We ran DFT (PBEsol) on LaI3 (Cmcm) and found that its net magnetic moment μ is 0.00 μB/atom.